Relaxed structures from a DFT study of In at the coincidence interface of Ir(111) with Ti-terminated TiN(111)

They can include metastable forms and reference structures, such as a clean host or a free molecule. Learned potentials proposed many of the starting structures, and made any amorphous part.

A periodic cell (InIr95N39Ti52), relaxed in r2SCAN with the first 42 atoms held:
187
Lattice="10.8748 0 0 -5.4374 9.4178 0 5.4374 -3.1393 22.7769" pbc="T T T"
N 8.325 -2.415 18.509
N 11.258 -1.698 18.538
N 14.237 -1.001 18.509
N 6.295 -0.256 18.518
N 9.211 0.513 18.538
N 12.149 1.181 18.538
N 10.056 3.412 18.509
N 2.066 4.091 18.518
N 7.945 5.579 18.518
N -0.002 6.277 18.484
N 4.222 1.892 18.575
N 7.121 2.71 18.575
N 4.963 4.812 18.575
Ti 12.946 -2.128 19.702
Ti 5.066 -1.48 19.694
Ti 7.995 -0.733 19.702
Ti 10.873 -0.001 19.678
Ti 2.955 0.66 19.691
Ti 5.984 1.402 19.691
Ti 8.822 2.229 19.691
Ti 11.678 2.857 19.702
Ti 3.658 3.531 19.691
Ti 6.664 4.481 19.691
Ti 9.62 5.127 19.694
Ti 1.621 5.767 19.694
Ti 4.53 6.526 19.691
Ir 9.544 -0.803 21.832
Ir 12.232 -0.751 21.832
Ir 10.843 1.551 21.832
Ir -0.002 6.277 21.841
Ir 4.015 -0.765 21.875
Ir 6.721 -0.771 21.879
Ir 8.104 1.493 21.891
Ir 2.676 1.65 21.891
Ir 9.526 3.86 21.875
Ir 1.407 3.979 21.879
Ir 8.178 6.206 21.879
Ir 2.766 6.319 21.875
Ir 5.526 6.272 21.891
Ir 5.365 1.597 22.014
Ir 6.806 3.848 22.014
Ir 4.136 3.97 22.014
Ir -0.012 1.556 1.379
Ir 2.71 1.57 1.361
Ir 5.467 1.572 1.36
Ir 8.165 1.553 1.367
Ir -1.398 3.928 1.404
Ir 1.328 3.899 1.397
Ir 4.071 3.902 1.364
Ir 6.786 3.944 1.363
Ir 2.747 6.241 1.402
Ir -2.718 6.323 1.394
Ir 0.006 6.277 1.437
Ir 5.45 6.291 1.365
Ir 1.407 8.611 1.394
Ir 4.104 8.618 1.376
Ir -4.072 8.658 1.373
Ir -1.332 8.67 1.403
Ir 1.356 0.8 3.571
Ir 4.094 0.801 3.592
Ir 6.824 0.791 3.576
Ir 9.523 0.777 3.59
Ir -0.009 3.132 3.597
Ir 2.729 3.137 3.591
Ir 5.447 3.139 3.59
Ir 8.15 3.135 3.596
Ir -1.361 5.484 3.593
Ir 1.375 5.484 3.606
Ir 4.101 5.482 3.592
Ir 6.805 5.497 3.589
Ir 2.746 7.837 3.596
Ir 5.456 7.847 3.585
Ir -2.706 7.869 3.588
Ir 0.019 7.86 3.602
Ir 2.718 0.01 5.771
Ir 5.483 0.016 5.785
Ir 8.183 0.008 5.808
Ir 10.892 0.003 5.807
Ir 1.368 2.337 5.799
Ir 4.096 2.337 5.823
Ir 6.815 2.359 5.814
Ir 9.525 2.357 5.813
Ir 0.003 4.704 5.791
Ir 2.734 4.69 5.806
Ir 5.445 4.71 5.815
Ir 8.158 4.722 5.801
Ir -1.346 7.055 5.764
Ir 1.383 7.069 5.801
Ir 4.098 7.063 5.809
Ir 6.809 7.079 5.81
Ir 6.915 -0.78 8.012
Ir 9.554 -0.8 8.045
Ir 12.213 -0.767 8.034
Ir 2.719 1.613 8.035
Ir 5.501 1.627 8.031
Ir 8.168 1.585 8.041
Ir 10.876 1.569 8.041
Ir 1.357 3.889 7.997
Ir 4.097 3.895 8.03
Ir 6.799 3.94 8.032
Ir 9.496 3.954 8.005
Ir 0.056 6.239 7.966
Ir 2.749 6.24 8.002
Ir 5.457 6.271 8.044
Ir 8.13 6.268 7.994
In 4.13 -0.764 8.075
Ir 1.358 5.443 10.163
Ir -1.329 5.59 10.166
Ir 6.884 0.786 10.304
Ir 9.549 0.76 10.349
Ir 2.699 3.113 10.309
Ir -0.056 3.156 10.285
Ir 8.164 3.225 10.303
Ir 4.072 5.45 10.294
Ir 6.827 5.573 10.324
Ir 0.162 7.804 10.293
Ir 2.812 7.771 10.294
Ir 1.372 0.803 10.354
Ir 4.189 0.799 10.428
Ir 5.467 3.152 10.356
Ir -2.635 7.926 10.381
Ir 5.507 7.873 10.375
Ti 4.854 -1.395 12.522
Ti 7.886 -0.67 12.494
Ti 10.856 -0.009 12.514
Ti 2.861 0.719 12.52
Ti 5.801 1.47 12.51
Ti 8.785 2.119 12.48
Ti 0.895 2.883 12.498
Ti 3.809 3.649 12.494
Ti 6.68 4.288 12.496
Ti 9.617 4.935 12.491
Ti 1.74 5.886 12.5
Ti 4.611 6.553 12.495
Ti 7.466 7.194 12.514
N 9.578 -1.184 13.649
N 10.474 1.695 13.648
N 0.451 4.601 13.606
N 9.167 6.697 13.629
N 1.196 7.522 13.631
N 12.514 -0.515 13.668
N 4.564 0.259 13.7
N 7.499 0.992 13.682
N 2.537 2.415 13.68
N 5.424 3.135 13.707
N 8.35 3.831 13.669
N 3.347 5.327 13.662
N 6.239 6.001 13.685
Ti 10.041 3.373 14.848
Ti 2.09 4.111 14.843
Ti -0.017 6.274 14.816
Ti 11.262 -1.699 14.877
Ti 3.315 -0.983 14.872
Ti 6.253 -0.235 14.858
Ti 9.188 0.498 14.867
Ti 12.126 1.199 14.881
Ti 4.176 1.928 14.877
Ti 7.103 2.663 14.863
Ti 4.995 4.824 14.865
Ti 7.926 5.531 14.855
Ti 2.917 7.018 14.864
N 12.946 -2.19 16.096
N 5.006 -1.456 16.084
N 7.933 -0.714 16.091
N 10.863 -0.002 16.096
N 2.924 0.711 16.108
N 5.852 1.453 16.118
N 8.784 2.183 16.101
N 11.716 2.898 16.088
N 3.755 3.618 16.116
N 6.677 4.343 16.116
N 9.615 5.067 16.077
N 1.661 5.798 16.076
N 4.575 6.517 16.102
Ti 6.68 -1.929 17.328
Ti 9.6 -1.2 17.319
Ti 12.541 -0.5 17.321
Ti 4.605 0.23 17.347
Ti 7.539 0.976 17.335
Ti 10.465 1.695 17.318
Ti 2.506 2.396 17.335
Ti 8.364 3.874 17.343
Ti 0.422 4.585 17.326
Ti 3.329 5.305 17.343
Ti 6.25 6.042 17.332
Ti 9.194 6.75 17.331
Ti 5.435 3.139 17.381

A periodic cell (InIr95N39Ti52), relaxed in r2SCAN with the first 42 atoms held:
187
Lattice="10.8748 0 0 -5.4374 9.4178 0 5.4374 -3.1393 22.7769" pbc="T T T"
N 8.325 -2.415 18.509
N 11.258 -1.698 18.538
N 14.237 -1.001 18.509
N 6.295 -0.256 18.518
N 9.211 0.513 18.538
N 12.149 1.181 18.538
N 10.056 3.412 18.509
N 2.066 4.091 18.518
N 7.945 5.579 18.518
N -0.002 6.277 18.484
N 4.222 1.892 18.575
N 7.121 2.71 18.575
N 4.963 4.812 18.575
Ti 12.946 -2.128 19.702
Ti 5.066 -1.48 19.694
Ti 7.995 -0.733 19.702
Ti 10.873 -0.001 19.678
Ti 2.955 0.66 19.691
Ti 5.984 1.402 19.691
Ti 8.822 2.229 19.691
Ti 11.678 2.857 19.702
Ti 3.658 3.531 19.691
Ti 6.664 4.481 19.691
Ti 9.62 5.127 19.694
Ti 1.621 5.767 19.694
Ti 4.53 6.526 19.691
Ir 9.544 -0.803 21.832
Ir 12.232 -0.751 21.832
Ir 10.843 1.551 21.832
Ir -0.002 6.277 21.841
Ir 4.015 -0.765 21.875
Ir 6.721 -0.771 21.879
Ir 8.104 1.493 21.891
Ir 2.676 1.65 21.891
Ir 9.526 3.86 21.875
Ir 1.407 3.979 21.879
Ir 8.178 6.206 21.879
Ir 2.766 6.319 21.875
Ir 5.526 6.272 21.891
Ir 5.365 1.597 22.014
Ir 6.806 3.848 22.014
Ir 4.136 3.97 22.014
Ir -0.034 1.553 1.373
Ir 2.694 1.564 1.362
Ir 5.452 1.566 1.364
Ir 8.153 1.552 1.364
Ir -1.414 3.918 1.399
Ir 1.309 3.892 1.396
Ir 4.057 3.896 1.36
Ir 6.772 3.937 1.362
Ir 2.731 6.236 1.4
Ir -2.728 6.317 1.4
Ir -0.009 6.276 1.437
Ir 5.43 6.284 1.369
Ir 1.39 8.61 1.397
Ir 4.086 8.616 1.377
Ir -4.09 8.657 1.378
Ir -1.347 8.666 1.403
Ir 1.339 0.775 3.574
Ir 4.067 0.796 3.594
Ir 6.786 0.776 3.592
Ir 9.494 0.771 3.588
Ir -0.037 3.126 3.593
Ir 2.699 3.131 3.587
Ir 5.422 3.132 3.589
Ir 8.124 3.126 3.595
Ir -1.4 5.498 3.59
Ir 1.347 5.474 3.6
Ir 4.087 5.48 3.578
Ir 6.779 5.489 3.59
Ir -0.006 7.85 3.605
Ir 2.718 7.828 3.595
Ir 5.428 7.842 3.592
Ir -2.734 7.864 3.597
Ir 2.697 -0.003 5.807
Ir 5.436 -0.001 5.804
Ir 8.152 -0.006 5.809
Ir 10.857 -0.007 5.812
Ir 1.336 2.318 5.776
Ir 4.057 2.344 5.82
Ir 6.782 2.353 5.816
Ir 9.498 2.35 5.817
Ir -0.045 4.703 5.767
Ir 2.715 4.695 5.77
Ir 5.409 4.704 5.808
Ir 8.121 4.714 5.804
Ir 1.348 7.042 5.8
Ir 4.06 7.047 5.808
Ir -1.387 7.061 5.792
Ir 6.763 7.067 5.811
Ir 4.091 -0.775 8.005
Ir 6.811 -0.809 8.003
Ir 9.498 -0.828 8.048
Ir 12.219 -0.767 8.042
Ir 2.749 1.508 8.033
Ir 10.793 1.505 8.042
Ir 5.432 1.568 8.03
Ir 8.121 1.568 8.043
Ir 4.102 3.89 8.027
Ir 6.746 3.926 8.033
Ir 9.395 3.926 8.015
Ir -0.059 6.304 7.959
Ir 2.714 6.257 8.003
Ir 5.399 6.25 8.038
Ir 8.108 6.301 8.002
In 1.311 3.855 8.069
Ir -1.414 5.536 10.172
Ir 0.029 7.807 10.168
Ir 4.125 0.749 10.308
Ir 6.817 0.736 10.301
Ir 1.295 0.798 10.348
Ir 8.077 3.179 10.307
Ir 1.238 5.42 10.276
Ir 3.974 5.419 10.301
Ir 6.742 5.542 10.312
Ir 2.711 7.748 10.306
Ir -2.7 7.908 10.285
Ir 5.432 7.855 10.35
Ir 9.471 0.723 10.364
Ir 2.666 3.067 10.412
Ir 5.399 3.129 10.363
Ir 10.691 3.106 10.4
Ti 4.907 -1.4 12.499
Ti 7.936 -0.659 12.504
Ti 10.882 0.001 12.509
Ti 2.885 0.742 12.49
Ti 5.818 1.482 12.497
Ti 8.821 2.138 12.492
Ti 0.918 2.908 12.518
Ti 3.824 3.649 12.519
Ti 6.701 4.287 12.499
Ti 9.675 4.955 12.512
Ti 1.795 5.885 12.517
Ti 4.647 6.549 12.479
Ti 7.497 7.183 12.494
N 9.609 -1.187 13.649
N 12.543 -0.514 13.646
N 0.485 4.608 13.643
N -1.675 6.715 13.613
N 1.223 7.53 13.617
N 4.585 0.259 13.669
N 7.521 1.003 13.675
N 10.497 1.697 13.658
N 2.556 2.413 13.699
N 5.45 3.14 13.713
N 8.382 3.845 13.667
N 3.381 5.325 13.686
N 6.265 6.004 13.68
Ti 6.271 -0.226 14.849
Ti 7.954 5.543 14.845
Ti 0.008 6.285 14.821
Ti 11.284 -1.697 14.867
Ti 3.337 -0.977 14.852
Ti 9.209 0.499 14.875
Ti 12.148 1.195 14.88
Ti 4.198 1.926 14.87
Ti 7.125 2.668 14.864
Ti 10.06 3.375 14.868
Ti 2.113 4.111 14.865
Ti 5.023 4.831 14.869
Ti 2.938 7.024 14.861
N 12.961 -2.184 16.088
N 5.019 -1.449 16.078
N 7.944 -0.71 16.09
N 10.879 -0.002 16.095
N 2.939 0.709 16.103
N 5.865 1.454 16.116
N 8.796 2.185 16.103
N 11.731 2.896 16.095
N 3.774 3.617 16.12
N 6.694 4.348 16.115
N 9.628 5.072 16.079
N 1.676 5.803 16.083
N 4.592 6.521 16.103
Ti 6.688 -1.926 17.326
Ti 9.609 -1.199 17.316
Ti 12.548 -0.501 17.319
Ti 4.611 0.23 17.343
Ti 7.544 0.978 17.333
Ti 10.472 1.697 17.319
Ti 2.512 2.395 17.337
Ti 8.368 3.877 17.345
Ti 0.427 4.589 17.329
Ti 3.335 5.306 17.344
Ti 6.26 6.044 17.332
Ti 9.199 6.751 17.328
Ti 5.439 3.138 17.38

A periodic cell (InIr95N39Ti52), relaxed in r2SCAN with the first 42 atoms held:
187
Lattice="10.8748 0 0 -5.4374 9.4178 0 5.4374 -3.1393 22.7769" pbc="T T T"
N 8.325 -2.415 18.509
N 11.258 -1.698 18.538
N 14.237 -1.001 18.509
N 6.295 -0.256 18.518
N 9.211 0.513 18.538
N 12.149 1.181 18.538
N 10.056 3.412 18.509
N 2.066 4.091 18.518
N 7.945 5.579 18.518
N -0.002 6.277 18.484
N 4.222 1.892 18.575
N 7.121 2.71 18.575
N 4.963 4.812 18.575
Ti 12.946 -2.128 19.702
Ti 5.066 -1.48 19.694
Ti 7.995 -0.733 19.702
Ti 10.873 -0.001 19.678
Ti 2.955 0.66 19.691
Ti 5.984 1.402 19.691
Ti 8.822 2.229 19.691
Ti 11.678 2.857 19.702
Ti 3.658 3.531 19.691
Ti 6.664 4.481 19.691
Ti 9.62 5.127 19.694
Ti 1.621 5.767 19.694
Ti 4.53 6.526 19.691
Ir 9.544 -0.803 21.832
Ir 12.232 -0.751 21.832
Ir 10.843 1.551 21.832
Ir -0.002 6.277 21.841
Ir 4.015 -0.765 21.875
Ir 6.721 -0.771 21.879
Ir 8.104 1.493 21.891
Ir 2.676 1.65 21.891
Ir 9.526 3.86 21.875
Ir 1.407 3.979 21.879
Ir 8.178 6.206 21.879
Ir 2.766 6.319 21.875
Ir 5.526 6.272 21.891
Ir 5.365 1.597 22.014
Ir 6.806 3.848 22.014
Ir 4.136 3.97 22.014
Ir -0.027 1.564 1.379
Ir 2.702 1.573 1.365
Ir 5.458 1.573 1.365
Ir 8.157 1.559 1.365
Ir -1.409 3.925 1.401
Ir 1.318 3.899 1.394
Ir 4.065 3.903 1.365
Ir 6.779 3.945 1.364
Ir 2.739 6.241 1.4
Ir -2.727 6.326 1.395
Ir -0.003 6.28 1.439
Ir 5.442 6.29 1.367
Ir 1.397 8.615 1.395
Ir 4.091 8.619 1.379
Ir -4.077 8.658 1.379
Ir -1.341 8.674 1.399
Ir 1.349 0.797 3.588
Ir 4.078 0.804 3.596
Ir 6.795 0.786 3.594
Ir 9.506 0.779 3.589
Ir -0.025 3.12 3.582
Ir 2.712 3.141 3.593
Ir 5.433 3.142 3.589
Ir 8.135 3.138 3.597
Ir -1.376 5.499 3.603
Ir 1.358 5.484 3.601
Ir 4.085 5.484 3.596
Ir 6.792 5.498 3.593
Ir 2.744 7.843 3.581
Ir -2.734 7.882 3.581
Ir 0.003 7.861 3.601
Ir 5.442 7.851 3.589
Ir 2.714 0.004 5.811
Ir 5.45 0.007 5.812
Ir 8.167 0.006 5.807
Ir 10.87 0.005 5.819
Ir 1.348 2.345 5.809
Ir 4.077 2.351 5.818
Ir 6.796 2.367 5.817
Ir 9.51 2.361 5.81
Ir -0.011 4.677 5.761
Ir 2.708 4.696 5.812
Ir 5.424 4.713 5.818
Ir 8.139 4.729 5.812
Ir -1.394 7.091 5.761
Ir 1.388 7.081 5.76
Ir 4.072 7.068 5.809
Ir 6.782 7.081 5.809
Ir 9.522 -0.803 8.044
Ir 12.244 -0.757 8.046
Ir 4.08 -0.705 8.011
Ir 6.856 -0.725 8.004
Ir 2.729 1.573 8.046
Ir 5.456 1.584 8.031
Ir 8.146 1.593 8.044
Ir 10.843 1.579 8.045
Ir 1.366 3.849 8.006
Ir 4.067 3.905 8.031
Ir 6.772 3.947 8.032
Ir 9.444 3.903 8.011
Ir 2.768 6.243 8.007
In -0.011 6.287 7.971
Ir 5.417 6.272 8.043
Ir 8.069 6.313 8.005
Ir 1.291 5.453 10.232
Ir -1.391 5.577 10.243
Ir 0.065 7.839 10.236
Ir 4.14 0.787 10.315
Ir 6.853 0.785 10.319
Ir 2.672 3.1 10.322
Ir 5.432 3.148 10.348
Ir -0.091 3.164 10.293
Ir 8.121 3.213 10.314
Ir 4.023 5.446 10.312
Ir 6.759 5.558 10.323
Ir 2.735 7.776 10.286
Ir -2.67 7.922 10.294
Ir 1.323 0.809 10.356
Ir 9.509 0.759 10.351
Ir 5.459 7.874 10.354
Ti 4.892 -1.419 12.514
Ti 7.916 -0.667 12.499
Ti 10.873 -0.008 12.508
Ti 2.878 0.727 12.49
Ti 5.802 1.472 12.499
Ti 8.796 2.121 12.487
Ti 0.903 2.884 12.5
Ti 3.814 3.643 12.5
Ti 6.693 4.283 12.5
Ti 9.65 4.932 12.512
Ti 1.777 5.872 12.51
Ti 4.638 6.548 12.489
Ti 7.491 7.18 12.498
N 9.596 -1.189 13.647
N 12.535 -0.522 13.649
N 10.487 1.692 13.648
N 0.474 4.594 13.626
N -1.69 6.702 13.627
N 1.219 7.517 13.622
N 4.575 0.248 13.675
N 7.507 0.993 13.68
N 2.546 2.409 13.681
N 5.437 3.134 13.706
N 8.364 3.831 13.676
N 3.372 5.319 13.678
N 6.256 5.999 13.682
Ti 6.262 -0.237 14.849
Ti 0 6.272 14.817
Ti 11.277 -1.701 14.87
Ti 3.327 -0.98 14.864
Ti 9.202 0.495 14.869
Ti 12.139 1.193 14.87
Ti 4.187 1.922 14.866
Ti 7.11 2.66 14.864
Ti 10.052 3.366 14.863
Ti 2.104 4.104 14.852
Ti 5.012 4.823 14.865
Ti 7.942 5.535 14.851
Ti 2.929 7.018 14.861
N 12.955 -2.189 16.091
N 5.014 -1.456 16.079
N 7.94 -0.714 16.09
N 10.873 -0.004 16.094
N 2.932 0.708 16.102
N 5.857 1.449 16.115
N 8.79 2.18 16.102
N 11.726 2.892 16.09
N 3.766 3.614 16.116
N 6.686 4.343 16.116
N 9.624 5.066 16.08
N 1.671 5.797 16.08
N 4.586 6.517 16.103
Ti 6.684 -1.929 17.328
Ti 9.606 -1.2 17.318
Ti 12.544 -0.502 17.319
Ti 4.609 0.23 17.344
Ti 7.542 0.976 17.332
Ti 10.469 1.693 17.317
Ti 2.509 2.392 17.333
Ti 8.365 3.874 17.344
Ti 0.425 4.587 17.329
Ti 3.333 5.305 17.343
Ti 6.256 6.042 17.332
Ti 9.198 6.749 17.329
Ti 5.436 3.137 17.38

A periodic cell (InIr95N39Ti52), relaxed in r2SCAN with the first 42 atoms held:
187
Lattice="10.8748 0 0 -5.4374 9.4178 0 5.4374 -3.1393 22.7769" pbc="T T T"
N 8.325 -2.415 18.509
N 11.258 -1.698 18.538
N 14.237 -1.001 18.509
N 6.295 -0.256 18.518
N 9.211 0.513 18.538
N 12.149 1.181 18.538
N 10.056 3.412 18.509
N 2.066 4.091 18.518
N 7.945 5.579 18.518
N -0.002 6.277 18.484
N 4.222 1.892 18.575
N 7.121 2.71 18.575
N 4.963 4.812 18.575
Ti 12.946 -2.128 19.702
Ti 5.066 -1.48 19.694
Ti 7.995 -0.733 19.702
Ti 10.873 -0.001 19.678
Ti 2.955 0.66 19.691
Ti 5.984 1.402 19.691
Ti 8.822 2.229 19.691
Ti 11.678 2.857 19.702
Ti 3.658 3.531 19.691
Ti 6.664 4.481 19.691
Ti 9.62 5.127 19.694
Ti 1.621 5.767 19.694
Ti 4.53 6.526 19.691
Ir 9.544 -0.803 21.832
Ir 12.232 -0.751 21.832
Ir 10.843 1.551 21.832
Ir -0.002 6.277 21.841
Ir 4.015 -0.765 21.875
Ir 6.721 -0.771 21.879
Ir 8.104 1.493 21.891
Ir 2.676 1.65 21.891
Ir 9.526 3.86 21.875
Ir 1.407 3.979 21.879
Ir 8.178 6.206 21.879
Ir 2.766 6.319 21.875
Ir 5.526 6.272 21.891
Ir 5.365 1.597 22.014
Ir 6.806 3.848 22.014
Ir 4.136 3.97 22.014
Ir -0.028 1.56 1.374
Ir 2.698 1.571 1.362
Ir 5.457 1.572 1.361
Ir 8.158 1.558 1.362
Ir -1.411 3.925 1.399
Ir 1.315 3.899 1.396
Ir 4.061 3.903 1.363
Ir 6.778 3.946 1.361
Ir 2.736 6.243 1.402
Ir -2.729 6.326 1.396
Ir -0.007 6.28 1.438
Ir 5.441 6.293 1.364
Ir 1.395 8.614 1.395
Ir 4.093 8.621 1.375
Ir -4.083 8.659 1.375
Ir -1.345 8.671 1.4
Ir 1.344 0.797 3.58
Ir 4.076 0.805 3.586
Ir 6.795 0.786 3.591
Ir 9.503 0.779 3.585
Ir -0.028 3.133 3.59
Ir 2.708 3.14 3.591
Ir 5.431 3.141 3.582
Ir 8.133 3.135 3.589
Ir -1.378 5.499 3.602
Ir 1.357 5.485 3.6
Ir 4.08 5.486 3.589
Ir 6.786 5.497 3.589
Ir 2.728 7.84 3.594
Ir -2.724 7.873 3.593
Ir 0.003 7.861 3.602
Ir 5.435 7.852 3.583
Ir 2.709 -0.002 5.785
Ir 5.448 0.014 5.803
Ir 8.164 0.009 5.807
Ir 10.865 0.005 5.814
Ir 1.345 2.345 5.804
Ir 4.075 2.352 5.808
Ir 6.793 2.366 5.811
Ir 9.503 2.359 5.809
Ir -0.029 4.711 5.777
Ir 2.707 4.693 5.803
Ir 5.431 4.718 5.795
Ir 8.131 4.726 5.799
Ir -1.377 7.081 5.787
Ir 1.362 7.066 5.795
Ir 4.07 7.065 5.81
Ir 6.777 7.077 5.796
Ir -0.023 6.288 7.949
Ir 4.101 -0.753 7.994
Ir 6.829 -0.777 7.997
Ir 9.518 -0.8 8.041
Ir 12.236 -0.761 8.029
Ir 2.72 1.547 7.977
Ir 5.446 1.587 8.027
Ir 8.141 1.587 8.036
Ir 10.846 1.58 8.048
Ir 1.298 3.918 7.972
Ir 4.097 3.922 7.986
Ir 6.769 3.943 8.021
Ir 9.465 3.951 8
Ir 2.708 6.234 8.01
Ir 5.421 6.27 8.026
Ir 8.119 6.32 8
In 2.652 3.099 10.219
Ir 1.257 5.499 10.187
Ir -1.385 5.567 10.165
Ir 0.041 7.835 10.162
Ir 4.181 0.742 10.325
Ir 6.853 0.778 10.31
Ir -0.167 3.144 10.324
Ir 8.114 3.222 10.311
Ir 4.04 5.482 10.303
Ir 6.763 5.553 10.31
Ir 2.73 7.772 10.291
Ir -2.683 7.941 10.291
Ir 9.506 0.749 10.358
Ir 1.292 0.758 10.357
Ir 5.476 3.14 10.362
Ir 5.451 7.862 10.365
Ti 4.902 -1.42 12.504
Ti 7.921 -0.665 12.498
Ti 10.864 -0.011 12.524
Ti 2.868 0.693 12.491
Ti 5.808 1.469 12.503
Ti 8.788 2.121 12.488
Ti 0.856 2.872 12.535
Ti 6.704 4.289 12.506
Ti 9.652 4.937 12.499
Ti 1.787 5.866 12.509
Ti 4.644 6.553 12.505
Ti 7.496 7.175 12.494
Ti 3.864 3.673 12.589
N 0.472 4.597 13.628
N -1.681 6.701 13.616
N 1.222 7.514 13.616
N 9.595 -1.19 13.658
N 12.534 -0.529 13.656
N 4.579 0.243 13.676
N 7.508 0.992 13.686
N 10.477 1.692 13.662
N 2.557 2.408 13.658
N 5.447 3.135 13.72
N 8.37 3.834 13.674
N 3.38 5.328 13.692
N 6.263 6.003 13.689
Ti 0.002 6.271 14.817
Ti 11.283 -1.698 14.879
Ti 3.334 -0.988 14.859
Ti 6.268 -0.238 14.85
Ti 9.2 0.497 14.876
Ti 12.156 1.202 14.862
Ti 4.181 1.914 14.868
Ti 7.11 2.663 14.868
Ti 10.047 3.371 14.867
Ti 2.105 4.098 14.853
Ti 5.022 4.831 14.889
Ti 7.949 5.539 14.85
Ti 2.931 7.011 14.859
N 12.959 -2.189 16.092
N 5.016 -1.458 16.078
N 7.94 -0.715 16.092
N 10.875 0 16.095
N 2.934 0.706 16.102
N 5.858 1.448 16.116
N 8.789 2.182 16.105
N 11.727 2.892 16.092
N 3.766 3.612 16.119
N 6.692 4.344 16.121
N 9.625 5.068 16.08
N 1.671 5.795 16.08
N 4.588 6.522 16.108
Ti 6.684 -1.928 17.329
Ti 9.603 -1.202 17.323
Ti 12.545 -0.502 17.319
Ti 4.611 0.228 17.344
Ti 7.543 0.976 17.336
Ti 10.472 1.691 17.319
Ti 2.509 2.393 17.337
Ti 8.366 3.875 17.345
Ti 0.426 4.587 17.328
Ti 3.331 5.306 17.347
Ti 6.259 6.042 17.336
Ti 9.198 6.748 17.329
Ti 5.436 3.135 17.384
